Computed values

Calculations on a Zr atom (bonded to 4 Cl, and to 2 N of the surface) of intact adsorbed ZrCl4 on AlN(10-10) with one NH2 on each surface Al atom and one H on each surface N atom (coverage 1.08 per nm²) with PBEsol ΔSCF on r2SCAN+rVV10 geometries (remark: its lab check passed, but had no case like this; its calibration, in a metal, may not carry over; less sure for a transition metal in a compound) yield a Zr 3d5/2 BE (vs. E_vac of the adsorbate-free surface, one-point calibration to experiment) of 185.73 eV.